First-principles data

Pd<sub>3</sub>RhSc<sub>4</sub> in P4/mmm, (110) slab, t<sub>film</sub> = 11.3 Å
functional: DFT (r2SCAN)
surface energy σ: 1.35 J/m²

Ag<sub>2</sub>Pt<sub>3</sub> in I4/mmm, (001) slab, t<sub>film</sub> = 10.1 Å
functional: DFT (r2SCAN)
surface energy σ: 1.10 J/m²

DyRh2Si2 in I4/mmm, (100) surface, 4.0 Å film
functional: PET-OMat-S (machine-learned potential)
surface energy σ: 1.78 J/m²

cubic dimagnesium silicide, (111) slab, t<sub>film</sub> = 7.3 Å
functional: DFT (r2SCAN)
surface energy σ: 0.68 J/m²

Hg<sub>3</sub>STe<sub>2</sub> in Imm2, (100) slab, t<sub>film</sub> = 8.9 Å
functional: DFT (PBEsol)
surface energy σ: 0.16 J/m²

SrTe<sub>3</sub> in P-42<sub>1</sub>m, (100) slab, t<sub>film</sub> = 15.5 Å
functional: hybrid DFT (HSE06)
remark: doubtful: it includes the strain energy of another functional's geometry
surface energy σ: 0.10 J/m²

BiSn<sub>2</sub>AgNi<sub>3</sub> in Cm, (010) slab, t<sub>film</sub> = 8.3 Å
functional: r2SCAN+rVV10
remark: doubtful: it includes the strain energy of another functional's geometry
surface energy σ: 1.16 J/m²

Ni<sub>6</sub>CoHf<sub>2</sub> in C2/m, (001) slab, t<sub>film</sub> = 17.8 Å
functional: DFT (r2SCAN)
surface energy σ: 2.40 J/m²

Bi<sub>2</sub>NiAu in P-3m1, (10-10) slab, t<sub>film</sub> = 11.3 Å
functional: vdW-DF3-opt1
remark: doubtful: it includes the strain energy of another functional's geometry
surface energy σ: 0.74 J/m²

AlCo<sub>2</sub>Si in P4/mmm, (110) slab, t<sub>film</sub> = 3.8 Å
functional: PET-OMat-S (machine-learned potential)
surface energy σ: 1.86 J/m²

Zn<sub>5</sub>Zr<sub>2</sub>Sc in I4/mmm, (100) slab, t<sub>film</sub> = 8.9 Å
functional: HISS
remark: doubtful: it includes the strain energy of another functional's geometry
surface energy σ: 1.63 J/m²

Pd2Sn3 in P63/mmc, (0001) surface, 19.5 Å film
functional: r2SCAN+SOC
surface energy σ: 0.87 J/m²

ScYCTe in P6<sub>3</sub>mc, (11-20) slab, t<sub>film</sub> = 7.3 Å
functional: DFT (r2SCAN)
surface energy σ: 0.91 J/m²

PdLaGe<sub>2</sub> in Cmcm, (001) slab, t<sub>film</sub> = 8.8 Å
functional: vdW-DF2
remark: doubtful: it includes the strain energy of another functional's geometry
surface energy σ: 0.57 J/m²

GaCs<sub>3</sub>F<sub>6</sub> in R-3, (11-20) slab, t<sub>film</sub> = 13.4 Å
functional: hybrid DFT (HSE06)
surface energy σ: 0.22 J/m²

PdNbTa in P4/nmm, (100) slab, t<sub>film</sub> = 6.5 Å
functional: r2SCAN+SOC
surface energy σ: 2.75 J/m²

GaNiPdSc in F-43m, (110) slab, t<sub>film</sub> = 8.7 Å
functional: hybrid DFT (HSE06)
remark: doubtful: it includes the strain energy of another functional's geometry
surface energy σ: 1.30 J/m²

AlAg<sub>2</sub>Co<sub>3</sub> in C2/m, (100) slab, t<sub>film</sub> = 12.2 Å
functional: DFT (PBEsol)
surface energy σ: 1.86 J/m²

NiSe2 in I41/amd, (110) surface, 9.7 Å film
functional: DFT (PBEsol)
surface energy σ: 0.48 J/m²

In<sub>3</sub>Ag<sub>7</sub> in C2/m, (100) slab, t<sub>film</sub> = 7.3 Å
functional: r2SCAN+D3(BJ)-ATM
surface energy σ: 1.03 J/m²

VBaN<sub>3</sub> in Cmcm, (100) slab, t<sub>film</sub> = 4.2 Å
functional: PET-OMat-S (machine-learned potential)
remark: doubtful: the cells may differ in a second way, such as a distortion that only some of them made, so their differences needn't come from the stated change
surface energy σ: 1.08 J/m²

Pt<sub>5</sub>Co<sub>3</sub> in P4/mmm, (110) slab, t<sub>film</sub> = 7.6 Å
functional: DFT (PBEsol)
surface energy σ: 2.52 J/m²

Mg<sub>4</sub>Sr in I4/m, (110) slab, t<sub>film</sub> = 20.3 Å
functional: DFT (r2SCAN)
surface energy σ: 0.69 J/m²

Be<sub>2</sub>BaN<sub>2</sub> in I4/mcm, (101) slab, t<sub>film</sub> = 7.0 Å
functional: DFT (r2SCAN)
surface energy σ: 1.06 J/m²